[vdW-DF2] K2SeCl4 (space group I4/mmm): wavenumber of the lowest-lying optical phonon at the Brillouin zone centre (negative if imaginary) = 54.59 cm^-1
[GGA-PBEsol] Ga2S2Te (space group Cc), [100] axis strained uniaxially by -1.5%: wavenumber of the lowest-lying optical phonon at the Brillouin zone centre (negative if imaginary) = 50.17 cm^-1
[r²SCAN] ScInO3 (space group R-3): wavenumber of the lowest-lying optical phonon at the Brillouin zone centre (negative if imaginary) = 143.3 cm^-1, average lattice thermal conductivity at 300 K = 11.66 W/m·K, lattice contribution to the thermal conductivity normal to the c axis at 300 K = 11.69 W/m·K, c-axis component of the lattice thermal conductivity tensor at 300 K = 11.60 W/m·K, average lattice thermal conductivity of the isotopically pure crystal at 300 K = 11.67 W/m·K
[PET-MAD-S 1.6+D3(BJ) (machine-learned potential)] Ga9NAs8 (space group P31m): wavenumber of the lowest-lying optical phonon at the Brillouin zone centre (negative if imaginary) = 58.37 cm^-1
[GGA-PBEsol] Ga2AsSb (space group Cm): wavenumber of the lowest-lying optical phonon at the Brillouin zone centre (negative if imaginary) = 44.72 cm^-1
[GGA-PBEsol] Tl2ZnF4 (space group I4/mmm): wavenumber of the lowest-lying optical phonon at the Brillouin zone centre (negative if imaginary) = 34.17 cm^-1, ε_∞ (isotropic average) = 3.660, n_avg (long-wavelength limit, mean over directions) = 1.913, birefringence (n_e − n_o) = -0.005
[GGA-PBEsol] Cu2CdSiS2Se2 (space group Fmm2): wavenumber of the lowest-lying optical phonon at the Brillouin zone centre (negative if imaginary) = 48.43 cm^-1
[GGA-PBEsol] MgBe5S2Te4 (space group P3m1), under uniaxial strain of +3% in the [0001] direction, other dimensions fixed: wavenumber of the lowest-lying optical phonon at the Brillouin zone centre (negative if imaginary) = 31.73 cm^-1
[r²SCAN] VReP2 (space group P-3m1): wavenumber of the lowest-lying optical phonon at the Brillouin zone centre (negative if imaginary) = 171.2 cm^-1
[SevenNet-0 (machine-learned potential)] MgY2SnO6 (space group R-3): wavenumber of the lowest-lying optical phonon at the Brillouin zone centre (negative if imaginary) = 133.4 cm^-1
[PET-OMat-S (machine-learned potential)] Zr2PdAl3 (space group R-3m), +3% uniaxial strain along [1-100], other dimensions held: wavenumber of the lowest-lying optical phonon at the Brillouin zone centre (negative if imaginary) = 109.9 cm^-1
[GGA-PBEsol] VCuAl2 (space group P4/mmm): wavenumber of the lowest-lying optical phonon at the Brillouin zone centre (negative if imaginary) = 184.2 cm^-1, phonon-limited basal-plane resistivity at 300 K = 9.829 μΩ·cm, phonon contribution to the c-axis resistivity at 300 K = 8.234 μΩ·cm, electron-phonon coupling constant λ = 0.122, electronic mean free path at T = 300 K = 18.90 nm
[EAM (force field)] Fe7Pd (space group R-3m): wavenumber of the lowest-lying optical phonon at the Brillouin zone centre (negative if imaginary) = 122.4 cm^-1
[GGA-PBEsol] Ba2RuZnO6 (space group Fm-3m), -1% uniaxial strain along [111] (remark: not the ground state): wavenumber of the lowest-lying optical phonon at the Brillouin zone centre (negative if imaginary) = 111.2 cm^-1
[HSE] HfOsCoGa (space group F-43m): wavenumber of the lowest-lying optical phonon at the Brillouin zone centre (negative if imaginary) = 185.4 cm^-1
[r²SCAN] Ga4AlP2As3 (space group R3m), +3% (0001) biaxial strain: wavenumber of the lowest-lying optical phonon at the Brillouin zone centre (negative if imaginary) = 49.14 cm^-1
[GGA-PBEsol] LiBiTi2O6 (space group P4mm): wavenumber of the lowest-lying optical phonon at the Brillouin zone centre (negative if imaginary) = 54.94 cm^-1, ε_∞ (isotropic average) = 5.348, n_avg (long-wavelength limit, mean over directions) = 2.313, birefringence (n_e − n_o) = -0.054
[PET-OMAD-S (machine-learned potential)] NbCd2Ag (space group P4/mmm): wavenumber of the lowest-lying optical phonon at the Brillouin zone centre (negative if imaginary) = 85.20 cm^-1
[r²SCAN] zinc-blende gallium antimonide (space group F-43m), +6.75% shear, axes [110] and [001]: wavenumber of the lowest-lying optical phonon at the Brillouin zone centre (negative if imaginary) = 213.1 cm^-1
[GGA-PBEsol] tantalum monocarbide (space group Cmcm), lattice fixed to that of TaB: wavenumber of the lowest-lying optical phonon at the Brillouin zone centre (negative if imaginary) = -100.8 cm^-1
[r²SCAN] In6WO12 (space group R-3), [0001] axis strained uniaxially by -3.6%: wavenumber of the lowest-lying optical phonon at the Brillouin zone centre (negative if imaginary) = 88.24 cm^-1, ε_∞ (isotropic average) = 4.795, n_avg (long-wavelength limit, mean over directions) = 2.190, birefringence (n_e − n_o) = -0.070
[GGA-PBEsol] Cu2GaBS4 (space group I-4), [100] axis strained uniaxially by +3%: wavenumber of the lowest-lying optical phonon at the Brillouin zone centre (negative if imaginary) = 83.23 cm^-1
[GGA-PBEsol] Sc3Ni2Zn (space group P4/mmm), -2.4% (100) biaxial strain: wavenumber of the lowest-lying optical phonon at the Brillouin zone centre (negative if imaginary) = 91.88 cm^-1
[SevenNet-l3i5 (machine-learned potential)] CaCuF6 (space group R-3), -0.8% (0001) biaxial strain: wavenumber of the lowest-lying optical phonon at the Brillouin zone centre (negative if imaginary) = 99.00 cm^-1